Calculated properties

α-aluminum oxide, Ni_i defect, charge -1, spin 1/2, about C1 symmetry, nucleus: Ni with 3 O at 1.97 to 2.22 Å and 4 Al at 2.18 to 2.28 Å, part of the defect and with the most spin
functional: PBEsol on HSE06 geometries
remark: transition-metal guests' couplings missed their lab check; this charge is never the stable one
A_iso(⁶¹Ni): -659 MHz
dipolar hyperfine parameter T for ⁶¹Ni (A∥ = A_iso + 2T): -9.17 MHz